DFT results

Ti3Ru4Cu (Pmmm) | vdW-DF3-opt1 (remark: doubtful: it includes the strain energy of another functional's geometry) | formation energy per atom -0.49 eV/atom